DFT results

We ran r2SCAN+rVV10//rev-vdW-DF2 on SiH3Cl adsorbate on CoSi2(111) (Si termination) precovered with diisopropyl-diazabutadiene at 0.7 nm⁻² (1.49 nm² cell, iPr-dad: 1,4-diisopropyl-1,4-diazabutadiene) (remark: the same calculation in rev-vdW-DF2 missed its lab check on clean surfaces; the clean surface's cell may differ in width) and found that its E_ads − E_ads(clean surface), positive if weaker is -0.10 eV.

We ran rev-vdW-DF2 on adsorbed Si2Cl6 on a CoSi(100) surface terminated by cobalt and silicon and already carrying 2.6 acetylacetonate ligands per square nanometer (1.56 nm² cell, acac: acetylacetonate) (remark: this method missed its lab check on clean surfaces; an adsorbed state may be short-lived; the clean surface's cell may differ in width; it binds differently on the clean surface) and found that its E_ads − E_ads(clean surface), positive if weaker is 1.21 eV.

We ran rev-vdW-DF2 on CH3CHI on acac-precovered Ru(0001) (2.5 acac/nm²) (1.59 nm² cell, acac: acetylacetonate) (remark: this method missed its lab check on clean surfaces; the clean surface's cell may differ in width) and found that its E_ads − E_ads(clean surface), positive if weaker is -0.68 eV.

We ran r2SCAN+rVV10//rev-vdW-DF2 on H2O adsorbed on Mo(321) precovered with 1.2 C6H6 per nm² (1.67 nm² cell) (remark: the same calculation in rev-vdW-DF2 missed its lab check on clean surfaces; the clean surface's cell may differ in width) and found that its E_ads − E_ads(clean surface), positive if weaker is 0.01 eV.

When RuH2(PF3)4 adsorbed on Al-terminated RuAl(100) with 14.9 × 10¹⁴ atoms/cm² of predeposited Al (cell cross-section 1.61 nm^2) is calculated with RPBE//rev-vdW-DF2 (remark: the same calculation in rev-vdW-DF2 missed its lab check on clean surfaces; an adsorbed state may be short-lived; the layer is metastable), the E_ads − E_ads(clean surface), positive if weaker is 0.11 eV.

When SiHCl3 adsorbed on Si-terminated PtSi(011) (axes b < a < c) precovered with 17.7 Pt per nm² (1.58 nm² cell) is calculated with RPBE//rev-vdW-DF2 (remark: the same calculation in rev-vdW-DF2 missed its lab check on clean surfaces; an adsorbed state may be short-lived; it may split as it lands; it binds differently on the clean surface), the E_ads − E_ads(clean surface), positive if weaker is 0.08 eV.

When OH adsorbed on Ir(111) precovered with 3.1 acac per nm² (1.61 nm² cell, acac: acetylacetonate) is calculated with RPBE//rev-vdW-DF2 (remark: the same calculation in rev-vdW-DF2 missed its lab check on clean surfaces; the layer rearranges into a lower form than its reference; an adsorbed state may be short-lived; the layer has a lower arrangement that the search missed; the search may have missed a lower arrangement of the layer; the clean surface's cell may differ in width), the E_ads − E_ads(clean surface), positive if weaker is 0.21 eV.

We ran rev-vdW-DF2 on HCl/PF3-covered δ-Ni2Si(100) (b < a < c, Ni-terminated, 2.9 PF3/nm²) (cell cross-section 1.05 nm^2) (remark: this method missed its lab check on clean surfaces; an adsorbed state may be short-lived) and found that its E_ads − E_ads(clean surface), positive if weaker is -0.03 eV.

We ran r2SCAN+rVV10//rev-vdW-DF2 on Al(C2H5)3 on Al-terminated Al3Ta(110) with 7.2 Cl atoms per nm² preadsorbed (cell cross-section 1.4 nm^2) (remark: the same calculation in rev-vdW-DF2 missed its lab check on clean surfaces; the surface itself rearranges; the layer rearranges into a lower form than its reference; an adsorbed state may be short-lived; it may split as it lands; may include a further rebuilding of the surface; it binds differently on the clean surface) and found that its E_ads − E_ads(clean surface), positive if weaker is 0.71 eV.

We ran rev-vdW-DF2 on NbBr5 adsorbed on Si-terminated NbSi2(10-12) precovered with 9.8 H per nm² (1.53 nm² cell) (remark: this method missed its lab check on clean surfaces; the surface itself rearranges; the layer rearranges into a higher form than its reference, and a lower one may exist; it may split as it lands; an adsorbed state may be short-lived) and found that its E_ads − E_ads(clean surface), positive if weaker is 1.37 eV.

When SiH3Cl adsorbed on the O-precovered (12.9 nm⁻²), Si-terminated (112) surface of tetragonal WSi2 (cell cross-section 1.24 nm^2) is calculated with rev-vdW-DF2 (remark: this method missed its lab check on clean surfaces; the surface itself rearranges; it may split as it lands; may include a further rebuilding of the surface; it binds differently on the clean surface), the E_ads − E_ads(clean surface), positive if weaker is -0.15 eV.

When HCO adsorbed on Rh(111) precovered with 1.3 acac per nm² (1.57 nm² cell, acac: acetylacetonate) is calculated with rev-vdW-DF2 (remark: this method missed its lab check on clean surfaces; an adsorbed state may be short-lived; the clean surface's cell may differ in width), the E_ads − E_ads(clean surface), positive if weaker is -0.03 eV.

When MoI4 adsorbed on Si-terminated Mo3Si(110) precovered with 7.4 Cl per nm² (1.35 nm² cell) is calculated with rev-vdW-DF2 (remark: this method missed its lab check on clean surfaces; the layer rearranges into a higher form than its reference, and a lower one may exist; it may split as it lands; it binds differently on the clean surface), the E_ads − E_ads(clean surface), positive if weaker is 2.94 eV.

When Si2H6 adsorbed on Si-terminated C54-TiSi2(111) precovered with 3.9 (Cp) per nm² (1.82 nm² cell) is calculated with r2SCAN+rVV10//rev-vdW-DF2 (remark: the same calculation in rev-vdW-DF2 missed its lab check on clean surfaces; an adsorbed state may be short-lived; the layer has a lower arrangement that the search missed; the clean surface's cell may differ in width; it binds differently on the clean surface), the E_ads − E_ads(clean surface), positive if weaker is 0.25 eV.

We ran RPBE//rev-vdW-DF2 on Cu(acac)2 adsorbed on Al-terminated θ-CuAl2(001) precovered with 3.8 CH3 per nm² (1.83 nm² cell, acac: acetylacetonate) (remark: the same calculation in rev-vdW-DF2 missed its lab check on clean surfaces; the surface itself rearranges; an adsorbed state may be short-lived; it may split as it lands; the search may have missed a lower arrangement of the layer; the clean surface was searched harder than the layer) and found that its E_ads − E_ads(clean surface), positive if weaker is 1.05 eV.

When CH3-precovered (7.1 nm⁻²), Al-terminated Al3Ti(110) with adsorbed Ti(CH3)Cl3 (cell cross-section 1.4 nm^2) is calculated with r2SCAN+rVV10//rev-vdW-DF2 (remark: the same calculation in rev-vdW-DF2 missed its lab check on clean surfaces; an adsorbed state may be short-lived; the layer has a lower arrangement that the search missed; the search may have missed a lower arrangement of the layer; the layer is metastable; it binds differently on the clean surface), the E_ads − E_ads(clean surface), positive if weaker is 1.96 eV.